Computed values

Crystal & Space group & System & Functional & Remark & Result \\
\hline
La2Pd2Bi & P4/mbm & neutral La vacancy, 30-atom cell, from the pure elements & HSE06 & doubtful: it includes the strain energy of another functional's geometry & energy of formation 3.5 eV \\
BaIn$_{3}$Bi$_{2}$ & C2/m & - & PBEsol & - & frequency of the lowest Γ-point optical mode (negative values denote imaginary frequencies) 24.33 1/cm \\
RbGeF$_{2}$Cl & P2$_{1}$/m & substitutional tellurium impurity at the chlorine site (Te$_{Cl}$), 1 of 6 replaced & PBEsol & - & substitutional energy 2.7 eV \\
Mo3S2SeTe3 & Cm & sheet, 1 layer & optB86b-vdW & doubtful & E$_{vac}$ − E$_{CBM}$ 4.3 eV \\
ZrAu$_{2}$Ga & Fm-3m & - & WC & - & average Fermi velocity 7.116 10⁵ m/s \\
In$_{3}$Al$_{2}$P$_{3}$Sb$_{2}$ & Cm & substitutional germanium impurity at the phosphorus site (Ge$_{P}$) (site 3 of 3), 1 of 9 replaced & vdW-DF & doubtful: it includes the strain energy of another functional's geometry & substitutional energy 1.3 eV \\
PdIn & Pm-3m & - & LDA & - & density of states N(E) averaged over approximately E$_{F}$ ± 0.4 eV 0.353 states/eV per atom \\
Tl$_{2}$MnSnTe$_{4}$ & I-42m & neutral tin monovacancy (V$_{Sn}$), supercell size: 32 atoms & r2SCAN & not the ground state & mean outward NN displacement Δr around the defect -0.170 Å; maximum displacement of a host atom from its unrelaxed position 0.304 Å \\
Fe$_{2}$IrAl$_{3}$ & P4/mmm & (101) surface, 11.0 Å slab & LDA & - & density of states N(E) averaged over approximately E$_{F}$ ± 0.2 eV 0.728 states/eV per atom; near-E$_{F}$ spin polarization -30.65 %; maximum local spin moment 2.739 μ_B \\
KLi$_{2}$As & R-3m & (11-20) surface, 11.0 Å slab & MS2 & - & E$_{vac}$ − E$_{CBM}$ 3.0 eV \\
NiCu$_{3}$Al$_{6}$ & P3m1 & - & r2SCAN & - & V/N 14 Å³/atom \\
InAl$_{3}$BAs$_{5}$ & R3m & (11-20) surface, 3.9 Å slab & LDA & - & E$_{vac}$ − E$_{CBM}$ 4.1 eV \\
ScBi$_{3}$S$_{6}$ & P2$_{1}$/m & - & PBEsol & without LO-TO splitting & highest optical phonon frequency at Γ 314 1/cm \\
CoAg & P-3m1 & (10-10) surface, 9.3 Å slab & r2SCAN+rVV10 & doubtful: it includes the strain energy of another functional's geometry & surface energy γ 1.2 J/m2 \\
CaLaCo$_{4}$ & F-43m & neutral lanthanum on the calcium site (La$_{Ca}$), 24 atoms per supercell, pure elements as reference & r2SCAN & - & energy of formation -0.5 eV \\
TiVO4 & Imm2 & (010) surface, 3.8 Å film & PBEsol & - & surface energy γ 0.5 J/m2 \\
TaIr & Pmma & substitutional vanadium impurity at the iridium site (site 2 of 2), 8.33% V doping & r2SCAN & - & density of states N(E) averaged over approximately E$_{F}$ ± 0.4 eV 0.709 states/eV per atom \\
LaCu$_{2}$P$_{2}$ & P4/nmm & (100) surface, 4.2 Å slab & r2SCAN & - & surface energy γ 0.9 J/m2 \\
Ti2NAs & R3m & (11-20) surface, 9.4 Å film & HSE06 & - & computed energy band gap 0.0 eV \\
InSnBi & F-43m & - & PET-OMat-S (machine-learned potential) & - & formation energy 0.1 eV/atom \\
Fe$_{5}$Al$_{6}$ & Immm & (001) surface, 5.9 Å slab & PBEsol & - & density of states N(E) averaged over approximately E$_{F}$ ± 0.2 eV 0.730 states/eV per atom; near-E$_{F}$ spin polarization -19.31 %; maximum local spin moment 2.113 μ_B \\
LiSbS & P2$_{1}$/m & - & r2SCAN+D4+SOC & doubtful: it includes the strain energy of another functional's geometry & formation energy -0.9 eV/atom \\
IrPt$_{2}$CuAl$_{8}$ & C222 & neutral aluminum monovacancy (V$_{Al}$) (next to 11 Al, 1 Cu, 1 Ir and 2 Pt), supercell size: 36 atoms & PBEsol & - & density of states N(E) averaged over approximately E$_{F}$ ± 0.4 eV 0.401 states/eV per atom \\
Sc3Ru3ZnGa8 & R3m & middle pair & HSE06 & - & density of states N(E) averaged over approximately E$_{F}$ ± 0.4 eV 0.293 states/eV per atom \\